ordered Ba0.5Sr0.5PdGa (P-3m1, #164) / DFT (r2SCAN) / a-axis length: 4.365 Å / lattice parameter c: 9.431 Å / mass density: 6.160 g cm⁻³ / mean nearest-neighbour (NN) spacing: 2.829 Å
Pd2Au3Ni3 (C222, #21) / optPBE-vdW / magnetic moment per atom: 0.23 Bohr magnetons per atom
Ru2WNbTa2 (Cmmm, #65) / optPBE-vdW / N(E) within ~0.2 eV of E_F: 0.779 states/eV per atom
V2Zr3CN4 (P3m1, #156) / optB86b-vdW / N(E) within ~0.2 eV of E_F: 0.672 states/eV per atom / degree of spin polarisation around E_F: -7.11 % / largest single-site spin moment (m_max): 0.229 μB
FePtNi4 (P2/m) / HISS / average volume per atom: 12.9 Å3/atom
Sn7Pd5 (I4mm, #107), -4.5% strain along the [100] axis, no transverse cell relaxation / DFT (r2SCAN) / N(E) within ~0.4 eV of E_F: 0.327 states/eV per atom / strain energy: 22.34 meV atom⁻¹ / uniaxial normal stress (compression negative): -8.008 GPa
InB3N4 (P-43m, #215), +2% biaxial strain parallel to (111) / DFT (r2SCAN) / strain energy: 9.948 meV atom⁻¹ / average in-plane stress (σ_xx + σ_yy)/2 (tensile > 0): 10.06 GPa
Rh5PtAu2Zn4 (I4/mmm) / HISS / average volume per atom: 14.2 Å3/atom